First-principles data

bare Ru(0001) versus methylated amorphous SiO2 (a model of SiOCH), with 2.8 Si-CH3 and 1.4 OH per nm², initial uptake of RuO4 after the inhibitor butyl(dimethylamino)dimethylsilane (100 Pa; a full layer wherever it stays), p_precursor = 10 Pa; transition-state theory on rev-vdW-DF2//r²SCAN+rVV10 (no better than guessing on published processes) (remark: this method missed its lab check on sticking probabilities; first steps on ideal surfaces, not a film's selectivity; one patch of a glass that a learned potential made; the limits are for a further step that takes 1 s or no time; the slab may have a lower form; this approach missed its lab check on selectivity; uptake on Ru(0001) may be too high; uptake on SiOCH may be too low); lower limit of log_10[R_uptake(Ru(0001))/R_uptake(SiOCH)] at 350 °C 7.6; upper limit of log10(R_Ru(0001)/R_SiOCH) for uptake at 350 °C 10.0